{"compound": "LaHfRh₂", "space_group": "P4/mmm, tetragonal", "method": "HSE", "Debye temperature from elastic constants [K]": 195.3}
{"compound": "La₂AgAuIn₂Ga₄", "space_group": "C2, monoclinic", "method": "r²SCAN", "cell length a [Å]": 6.235, "lattice parameter b [Å]": 11.35, "unit-cell edge length c [Å]": 6.272, "mass per unit volume [g cm⁻³]": 8.168, "average nearest-neighbor distance [Å]": 2.726, "conventional unit cell angle β [°]": 90.99}
{"compound": "Hf2TiNbN", "space_group": "P4/mmm", "method": "GGA-PBEsol", "lowest zone-center optical phonon frequency (negative if imaginary) [cm^-1]": 123.9}
{"compound": "LaPd₂GeSi", "space_group": "I4mm, tetragonal", "method": "vdW-DF3-opt2", "calculated band gap Eg [eV]": 0.0}
{"compound": "Sn₄TiS₄Se₆", "space_group": "P3m1, trigonal", "system": "(0001) biaxial strain, ε∥ = +2.25%, ε⊥ = 0", "method": "vdW-DF3-opt1", "energy relative to the unstrained structure [meV per atom]": 9.832, "average in-plane stress (tensile positive) [GPa]": 2.942}
{"compound": "zirconium triselenide", "space_group": "P2₁/m, monoclinic", "system": "+2% strain along the [010] axis, no transverse cell relaxation", "method": "rVV10", "energy relative to the unstrained structure [meV per atom]": 3.504, "uniaxial stress σ (positive in tension) [GPa]": 2.226}
{"compound": "BaCu₃O₄", "space_group": "Cmmm, orthorhombic", "system": "+3% strain applied along the [001] axis", "method": "PBEsol+DMFT", "long-time d-shell moment in the paramagnet (maximum over sites) [μB]": 0.457, "maximum short-time (τ = 0) d-shell moment [μB]": 0.910, "quasiparticle mass renormalization": 3.184}
{"compound": "KNaAsH", "space_group": "P3m1", "system": "on the lattice of KNaPH", "method": "DFT-LDA", "calculated Eg (direct) [eV]": 1.082}
{"compound": "CuAg₃In₂", "space_group": "P2/m, monoclinic", "method": "r²SCAN", "mean atomic volume [Å^3/atom]": 18}
{"compound": "YBrCl₂", "space_group": "P1, triclinic", "method": "DFT-LDA", "remark": "doubtful: it includes the strain energy of another functional's geometry", "formation energy [eV atom⁻¹]": -2.4}
{"compound": "HfCu₂", "space_group": "P6/mmm, hexagonal", "method": "GGA-PBEsol", "remark": "without LO-TO splitting", "ω_max(Γ) [cm^-1]": 245}
{"compound": "Zr₃Ti₃Al₂Si", "space_group": "P6̄2m, hexagonal", "system": "lattice fixed to that of Zr₃Ti₃Sn₂Si", "method": "r2SCAN+SOC", "calculated band gap Eg [eV]": 0.0}